SiNH in Pca2₁, orthorhombic was studied in HSE06, where its calculated band gap equals 6.41 eV.
Within HSE06, AuAgRb₂Br₆ in C2/m, monoclinic is found to have a calculated band gap of 0.00 eV.
NiBaS₂ in P4/nmm, tetragonal was studied in HSE06, where its calculated band gap equals 0.71 eV.
Within HSE06 with spin-orbit coupling, TiBa₂PoO₆ in Fm-3m, cubic is found to have a calculated band gap of 2.56 eV.
Within HSE06, W₇TaH in Pmm2, orthorhombic is found to have a calculated band gap of 0.00 eV.
Cr2VO5 in Cc was studied in r2SCAN+U, where its calculated band gap equals 0.74 eV.
InAu₃Cl₆ in R-3, rhombohedral was studied in HSEsol, where its calculated band gap equals 3.47 eV.
Ta₂KCsSe₆ in Cm, monoclinic (start: HSE06) was studied in GW (G₀W₀@HSE06), where its calculated band gap equals 0.80 eV.